{"compound": "Mg7Sn2Te3", "space_group": "R3m", "method": "HSE06", "calculated least direct gap [eV]": 0.77}